Simulation summary

conversion of the ring species cyclo[CH(SiCl3)CHCHCHCH]* to cyclo[CH(SiCl2)CHCHCHCH]* with release of Cl* onto Si/Ti-terminated Ti5Si3(0001) | harmonic transition-state theory on r2SCAN+rVV10//rev-vdW-DF2 (remark: the same calculation in rev-vdW-DF2 missed its lab check on barriers; run without spin, with rev-vdW-DF2's change with spin added; the program warned about an electronic state) | decadic logarithm of the forward rate coefficient in s⁻¹ at 200 °C: 7.0 | decadic logarithm of the forward rate coefficient in s⁻¹ at 300 °C: 8.0 | decadic logarithm of the forward rate coefficient in s⁻¹ at 400 °C: 8.7 | 300 °C reverse rate constant per site at unit coverages, log10(k/s⁻¹): -16.8 | reactive sticking coefficient at 300 °C (log10): 0.0
amorphous MgAl2O4 network, one Ne atom, at one cell's bottleneck, in a ring of 5 Al and 5 O atoms, centred 1.16 Å from the nearest atom of the undisturbed glass, closest contact Ne to Al 2.15 Å, at the transition state | r2SCAN+rVV10 (remark: a learned potential made the glass; bonds of the glass change) | highest harmonic vibrational wavenumber of the guest in the rigid glass: 460 cm-1 | 2nd largest harmonic wavenumber of the guest species with the host immobilized: 280 cm-1
V_N near the Al0.5Ga0.5N/GaN(0001) interface, with the Al0.5Ga0.5N pseudomorphic, 1.6 Å into GaN from interface 1, Ga-face GaN (0001) / Al0.5Ga0.5N, 4-fold Ga coordination | hybrid DFT (HSE06) (remark: one site in one model; shallow levels aren't counted) | stable charge state at the VBM of GaN: 3 e | thermodynamically stable charge state at EF = E_CBM in GaN: -1 e
silver impurity at the CSL Σ3 (112)[1-10] symmetric tilt boundary in face-centred cubic rhodium, A = 0.71 nm² per solute | DFT (r2SCAN) (remark: not checked against measurements) | surface binding energy of the solute relative to a substitutional site in bulk Rh, negative for binding, for the site inherited from the cleaved boundary: -0.74 eV
gas-phase dissociative electron attachment e⁻ + TaO(OH)(OtBu)2 → Ta(OH)(OtBu)2⁻ + O | ωB97M-V//ωB97X-D3(BJ) (remark: not checked against measurements) | thermochemical threshold Eth(0 K): 8.18 eV
low-density a-InGaZnO4 (ρ = 5.24 g/cm³), O atom (bonded to 1 In, 2 Ga and 1 Zn; 2.99 Å from the defect) at interstitial H (charge +1; as a hydroxyl; nearest metals Ga at 2.4 Å, Ga at 2.6 Å, In at 2.8 Å, In at 3.1 Å and Zn at 3.3 Å) | DFT (r2SCAN) (remark: not checked against measurements; a learned potential made the glass; includes a lasting rearrangement of the glass; without the cell's charged background, about 0.2 eV higher per unit of positive charge; with the core hole its sign may differ) | initial-state O 1s core-level shift (CLS) from the mean O binding energy in the defect-free film: -0.34 eV | defect-induced initial-state shift in the O 1s binding energy of the same atom: 0.16 eV
Pd atom dissolved interstitially in amorphous Ni50Ta50, initial guess: largest voids, structure relaxed, mean across sites | DFT (r2SCAN) (remark: a learned potential made the glass) | Bader charge of Pd at the transition state of the easiest hop: -1.03 e | volume enclosed by the zero-flux surfaces around Pd at the lowest-barrier hop's saddle point: 17.3 Å^3 | atomic magnetic moment of Pd at the saddle of the minimum-barrier hop: 0 Bohr magnetons | shortest interatomic distance to Pd at the saddle point of the minimum-barrier jump: 2.41 Å
reactant complex of the gas-phase abstraction Rh(EtCp)(chd) + CH3 → Rh(cyclo[CH2CHCHCHCHCH])(EtCp) + CH4, doublet; chd: 1,3-cyclohexadiene | PW6B95-D3(BJ)//ωB97X-D3(BJ) (remark: not checked against measurements) | H − H(separated reactants) at 298 K: -2.6 kJ/mol